First-principles data

hexagonal CuFeSi (space group P6$_3$/mmc) / r²SCAN (remark: not the ground state) / magnetic moment 0.69 μB/atom